DFT results

Compound, Case, Functional, Remark, Length of the shortest fluorine–hafnium bond [Å], Distance from F to its farthest bonded Hf neighbor [Å]
"fluorinated monoclinic HfO2(-111), with 18.3 F per nm²", "surface F atom (bonded to 2 Hf; 0.3 Å below the adsorbate-free surface's top heavy atom; one of 2 alike) beside intact adsorbed SiMe3(OMe), coverage 0.76 per nm²", r2SCAN+rVV10, "the surface is metastable, as it has a lower form; a bond of the surface opens", 1.97, 2.45